Simulation summary

1. Mg(OH)F (Pnma): r2SCAN constant-volume specific heat (Cv, 298 K) 1.10 J/g·K
2. POF (P2_1): r2SCAN+rVV10 constant-volume specific heat (Cv, 298 K) 0.797 J/g·K
3. FrCmCl4 (P-1): r2SCAN+rVV10 constant-volume specific heat (Cv, 298 K) 0.235 J/g·K
4. La3MgAlSe7 (P6_3): r2SCAN+rVV10 constant-volume specific heat (Cv, 298 K) 0.278 J/g·K
5. Tl2MoO4 (C2): r2SCAN constant-volume specific heat (Cv, 298 K) 0.252 J/g·K
6. SiO2 (I-43m): r2SCAN constant-volume specific heat (Cv, 298 K) 0.734 J/g·K
7. PrOI (P4/nmm): r2SCAN+rVV10 constant-volume specific heat (Cv, 298 K) 0.235 J/g·K
8. Ca2MgBi2 (Cmc2_1): r2SCAN+rVV10 constant-volume specific heat (Cv, 298 K) 0.229 J/g·K
9. MgHgSe2 (P-4m2): r2SCAN+rVV10 constant-volume specific heat (Cv, 298 K) 0.246 J/g·K
10. MgSb (Pbca): r2SCAN+rVV10 constant-volume specific heat (Cv, 298 K) 0.323 J/g·K
11. Mn2GeO4 (Pnma): r2SCAN+U constant-volume specific heat (Cv, 298 K) 0.552 J/g·K
12. NaBa4B3N6 (Im-3m): r2SCAN constant-volume specific heat (Cv, 298 K) 0.385 J/g·K
13. CaMgZnF6 (P-31c): r2SCAN constant-volume specific heat (Cv, 298 K) 0.781 J/g·K
14. CoMn3O8 (R-3m): r2SCAN+U+rVV10 constant-volume specific heat (Cv, 298 K) 0.577 J/g·K
15. V4Co5As5 (I-4): r2SCAN constant-volume specific heat (Cv, 298 K) 0.355 J/g·K
16. MnCr2O8 (P-3): r2SCAN+U+rVV10 constant-volume specific heat (Cv, 298 K) 0.665 J/g·K
17. Cd2OS (I-42d): r2SCAN constant-volume specific heat (Cv, 298 K) 0.326 J/g·K
18. La3CuO2S3 (Pnma): r2SCAN constant-volume specific heat (Cv, 298 K) 0.333 J/g·K
19. fergusonite CeNbO4: r2SCAN+U constant-volume specific heat (Cv, 298 K) 0.393 J/g·K
20. Y2Ag2Se3S (Cm): r2SCAN constant-volume specific heat (Cv, 298 K) 0.289 J/g·K
21. SrPbCdO2Br2 (Cm): r2SCAN constant-volume specific heat (Cv, 298 K) 0.267 J/g·K
22. 3R-ZrCl2 (R3m): r2SCAN+rVV10 constant-volume specific heat (Cv, 298 K) 0.418 J/g·K
23. Ba2SnS4 (P2_1/c): r2SCAN+rVV10 constant-volume specific heat (Cv, 298 K) 0.312 J/g·K
24. CuAuAl2O4 (P-6m2): r2SCAN constant-volume specific heat (Cv, 298 K) 0.379 J/g·K